Computed values

Task: estimate the r²SCAN+D4+SOC result for a neutral As interstitial in In7PAs4Sb2 [P1] (28-atom cell, from the pure elements) (remark: doubtful: it includes the strain energy of another functional's geometry).
Answer: E_form 2.79 eV

Q: What does PBEsol+D3 give for the neutral Al vacancy (V_Al) (next to 4 As) in In3Al3P2As4 [C222] (supercell of 24 atoms)?
A: The theoretical widest gap in the density of states around E_F is 0.882 eV and the theoretical gap between the highest occupied and lowest unoccupied levels is 0.000 eV.

Q: What does HSE06+D3 give for BiAs2SbSe2Te4 [Pm]?
A: The density is 6.558 g/cm³, the average nearest-neighbor distance is 2.758 Å, the a-axis lattice constant is 7.229 Å, the cell length b is 4.065 Å, the lattice constant c is 19.95 Å and the lattice angle β of the conventional cell is 97.18 deg.

Task: estimate the r2SCAN meta-GGA result for a (110) slab of Pt [I4/mmm] (21.3 Å thick film).
Answer: near-Fermi-level density of states (DOS, window half-width ≈ 0.2 eV) 1.148 states/eV per atom

Task: estimate the r2SCAN meta-GGA result for a Fe dopant on a Rh site (Fe_Rh) in RhAuSn2 [P-3m1] (1/9 substitution).
Answer: substitution energy E_sub 1.47 eV

Q: What does r2SCAN meta-GGA give for Sr4Cu3Ga [Pmm2]?
A: The near-Fermi-level density of states (DOS, window half-width ≈ 0.4 eV) is 0.645 states/eV per atom.

Q: What does r²SCAN+SOC give for a (010) slab of TiTaMo4 [Cmmm] (9.5 Å thick film)?
A: The near-Fermi-level density of states (DOS, window half-width ≈ 0.2 eV) is 1.587 states/eV per atom.

Q: What does HSE06 hybrid DFT give for Nb substituting for Ti (site 3 of 3) in Li2Ti3O7 [P21/m] (1 in 12)?
A: The theoretical widest gap in the density of states around E_F is 4.032 eV and the theoretical gap between the highest occupied and lowest unoccupied levels is 0.000 eV.

Q: What does MACE-MPA-0+D3(BJ) (machine-learned potential) give for CaThI6 [C2/m]?
A: The G_Hill is 8.70 GPa, the isotropic Young's modulus in the Voigt–Reuss–Hill (VRH) scheme is 21.69 GPa and the Voigt-Reuss-Hill Poisson ratio ν_VRH is 0.247.

Task: estimate the r2SCAN meta-GGA result for Ge3Si6C [R3m].
Answer: mean atomic volume 18.9 Å³/atom

Q: What does rVV10 give for a (0001)-cut slab of Cu3Si (thickness of about 8 Å, with substitution of the outermost Cu by Au)?
A: The theoretical band-gap energy is 0.00 eV.

Task: estimate the WC result for HfZr5VSb2 [Amm2] (remark: doubtful: it includes the strain energy of another functional's geometry).
Answer: formation energy referenced to the P-62m phases of Zr6VSb2 and Hf6VSb2 11.19 meV/atom

Q: What does PET-OMAD-S (machine-learned potential) give for Hf6Zn5CoN2 [R-3m] (two solute atoms far from each other)?
A: The pairwise interaction energy ΔE_int (positive = repulsive) is -0.078 eV.

Task: estimate the PET-MAD-S 1.6 (machine-learned potential) result for CsRbAu2S4 [P4/m].
Answer: mean atomic volume 28.2 Å³/atom

Q: What does HSE06 hybrid DFT give for a (001) slab of Y3Cu4Si2 [C2/m] (23.0 Å thick film)?
A: The theoretical band-gap energy is 0.00 eV.

Q: What does HSE06 hybrid DFT give for a Ge dopant on a Co site (Ge_Co) in Co2ZrSi2 [I4/mmm] (1/10 substitution)?
A: The near-Fermi-level density of states (DOS, window half-width ≈ 0.4 eV) is 0.341 states/eV per atom.

Q: What does GGA-PBEsol give for ScNbAs [Fmmm]?
A: The mean atomic volume is 17.9 Å³/atom.

Task: estimate the HSE06 hybrid DFT result for BaMgZn2Ga2 [P-3m1].
Answer: near-Fermi-level density of states (DOS, window half-width ≈ 0.4 eV) 0.383 states/eV per atom

Task: estimate the GGA-PBEsol result for a (101) slab of Mg2Au3Bi [P4/mmm] (12.7 Å thick film).
Answer: workfunction 3.83 eV

Task: estimate the MS-B86bl result for Y4NiPd3Si2 [Cm].
Answer: near-Fermi-level density of states (DOS, window half-width ≈ 0.4 eV) 0.629 states/eV per atom

Task: estimate the r2SCAN meta-GGA result for a (110) slab of ZrNb2Mo [P4/mmm] (4.6 Å thick film).
Answer: workfunction 4.27 eV

Task: estimate the r2SCAN meta-GGA result for Ca2Rh3Ni [R-3m].
Answer: a-axis lattice constant 5.308 Å and lattice constant c 12.47 Å

Task: estimate the rVV10 result for an isolated sheet of NbReS4 [P-1] (2 monolayers).
Answer: workfunction 5.86 eV

Q: What does SCAN+rVV10 give for a Cd dopant on a Mg site (Cd_Mg) (next to 7 Ag, 4 Mg and 3 Pd) in Mg4Pd2Ag3 [P-3m1] (1/16 substitution)?
A: The near-Fermi-level density of states (DOS, window half-width ≈ 0.4 eV) is 0.331 states/eV per atom.